Hf6PtSn2 (space group P-62m, No. 189)
functional: r²SCAN
resistivity times mean free path along worst axis: 53.0 ×10⁻¹⁶ Ω m²

Ag12Al3Sn (space group P4/mmm, No. 123)
functional: r²SCAN
resistivity times mean free path along worst axis: 11.9 ×10⁻¹⁶ Ω m²

Ni3RhGa4 (space group I4/mmm, No. 139)
functional: r²SCAN
resistivity times mean free path along worst axis: 14.0 ×10⁻¹⁶ Ω m²

BaMg2Ga (space group P4/nmm, No. 129)
functional: r²SCAN
resistivity times mean free path along worst axis: 51.7 ×10⁻¹⁶ Ω m²